Simulation summary

| crystal | system | functional | remark | result |
|---|---|---|---|---|
| LaF3 (0001) surface | ligand transfer F* + TaCl5 → Cl* + TaFCl4, which hands Cl to a top La atom (originally bonded to 9 F), 1.33 nm^2 surface supercell | HSE06-D3(BJ)//r2SCAN+rVV10 | r2SCAN+rVV10 missed its lab check on barriers; a higher saddle may lie on the way; a lower path may exist; other bonds change too; the saddle may be that of another motion | ΔE‡ relative to the adsorbed state 0.68 eV; apparent activation barrier relative to the separated reactants -1.36 eV; backward barrier from the adsorbed product state 1.23 eV; largest cumulative energy rise from any state to a later one on the reaction and desorption pathway 2.10 eV |
| H-covered 2×1 reconstruction of diamond(001) | reaction Cl(g) + H* → HCl(g) (abstraction by a radical) at a surface C atom, periodic surface cell, 1.01 nm² | RPBE//r2SCAN+rVV10 | r2SCAN+rVV10 missed its lab check on barriers; no saddle was found | transition-state energy relative to the adsorbed state 0.66 eV |